First-principles data

## α-AlF3(01-12) at its sixfold site, ligand transfer F* + B(CH3)3 → CH3* + BF(CH3)2, which hands CH3 to a top Al atom (originally bonded to 6 F), 1.92 nm² cell
r²SCAN+rVV10 results
remark: not checked against measurements
energy of the most strongly bound state found (relative to the separated reactants): -0.99 eV
reaction energy (from the most strongly bound state found to the separated products): 1.51 eV

## [VO(C$_{6}$H$_{4}$O$_{2}$)(H$_{2}$O)$_{3}$] dissolved in water, distorted octahedral, doublet, ligand bound by 2 phenolic O; ligand, in any protonation state: catecholate
B3LYP-D4/C-PCM with no outer waters results
highest harmonic wavenumber: 3837 cm-1